DFT results

Q: What does PET-OMat-S (machine-learned potential) give for a neutral Ga vacancy (site 6 of 6) in Ga6AlAs4Sb3 [P1] (28-atom cell, from the pure elements)?
A: The formation energy is 2.2 eV.

Task: estimate the DFT (PBEsol) result for neutral Vac_Ge (site 3 of 6) in Ge11C [C2, #5] (Ge-rich environment, 24 atoms per supercell).
Answer: formation energy 0.7 eV

Q: What does DFT (PBEsol) give for neutral Vac_Te (site 1 of 6) in Cd3Hg2ZnTe6 [P1, #1] (36-atom supercell, elemental reference states)?
A: The formation energy is 1.8 eV.

Q: What does DFT (PBEsol) give for neutral Pt_Co (next to 2 Co, 6 Ni and 4 Pt) in Co3Pt2Ni3 [P-4m2, #115] (32-atom supercell, elemental reference states)?
A: The formation energy is 0.0 eV.

Task: estimate the r2SCAN meta-GGA result for neutral Vac_Sc (site 3 of 3) in Sc3PTe [P-1, #2] (30-atom supercell, elemental reference states).
Answer: formation energy 1.3 eV

Task: estimate the MACE-MPA-0 (machine-learned potential) result for neutral Vac_P in RhAgP2O8 [C2/m, #12] (36-atom supercell, elemental reference states).
Answer: formation energy 9.3 eV

Task: estimate the r2SCAN meta-GGA result for neutral Cu_Ti in ZrTiPd2Cu2Al2 [P-4m2, #115] (32-atom supercell, elemental reference states).
Answer: formation energy 1.6 eV

Task: estimate the MS0 result for neutral Vac_Ca in CaMg2La [Fm-3m, #225] (32-atom supercell, elemental reference states) (remark: doubtful: it includes the strain energy of another functional's geometry).
Answer: formation energy 1.9 eV